Computed values

a mean-field microkinetic model on r²SCAN+rVV10//rev-vdW-DF2 (worse than guessing on published processes) run on plasma-free ALD of Rh on Rh(211) with (ethylcyclopentadienyl)(1,3-cyclohexadiene)Rh(I) dosed first and NH₃ second, doses: 10 Pa for 2 s then 100 Pa for 10 s, with 5 s purges, chd: 1,3-cyclohexadiene (remark: this model missed its lab check; every site acts as a step edge in the model; the precursor already loosens a ligand as it lands; the model has no sink for the precursor's carbon, so any that stays limits growth; the slab's lower magnetic state isn't used; no growth of Rh, with solid C favoured; that may be false, as this functional puts deposition too far uphill) finished: net growth per cycle of rhodium at a deposition temperature of 100 °C = 0.00 atoms/nm², net growth per cycle of rhodium at a deposition temperature of 200 °C = 0.00 atoms/nm², net growth per cycle of rhodium at a deposition temperature of 300 °C = 0.00 atoms/nm²